the reactant complex (RC) for the abstraction MoF5(g) + SiCl3(g) → MoF4(g) + SiCl3F(g) (S = 1) was studied in ωB97X-D3(BJ), where its Mo-F distance (bond that the reaction breaks) equals 1.90 Å, its Mo-F Mayer bond order (bond that the reaction breaks) equals 0.77, its Si-F distance (bond that the reaction forms) equals 2.73 Å and its Si-F Mayer bond order (bond that the reaction forms) equals 0.06. Within ωB97X-D3(BJ), the MoF5I + HI → MoF4I2 + HF protolysis transition state in the gas phase (via the spin-singlet route) is found to have a Mo-F distance (breaking bond) of 2.04 Å, a Mo-F Mayer bond order (breaking bond) of 0.55, a H-I distance (breaking bond) of 1.75 Å, a H-I Mayer bond order (breaking bond) of 0.67, a Mo-I distance (forming bond) of 3.09 Å and a Mo-I Mayer bond order (forming bond) of 0.64.